DFT results

We ran DFT-PBEsol on the band of the wag of SiH2 bonded to two Ge (one mode per cell) at the reacting site after the step SiH2(g) → SiH2* (at the two atoms of one dimer (bare Ge and bare Ge)) on clean Si(001)-(2×1) surface (in-plane cell area of 2.4 nm²) (remark: not checked against measurements; the product may have lower forms) and found that its absolute IR intensity A per cell (E-field perpendicular to the surface) is 0.1 km/mol.
When the band of the Hf-N stretch of N bonded to two C and Hf (mixed with the rock of CH3 bonded to N; the higher in wavenumber of 2 such; one mode per cell) at the reacting site before the step O-H* + O-Hf(C5H5)(NMe2)2* → (O)2Hf(C5H5)(NMe2)* + HNMe2 (earlier: HfCp(NMe2)3 binds at O-H and loses NMe2 as HNMe2) on amorphous SiO₂ slab bearing 4.1 OH per square nanometer of surface (in-plane cell area of 1.5 nm²) is calculated with DFT-PBEsol (remark: not checked against measurements; one small patch, and a learned potential made the glass; rough, from few k-points), the infrared intensity per cell, sum of the two in-plane polarizations is 21 km/mol.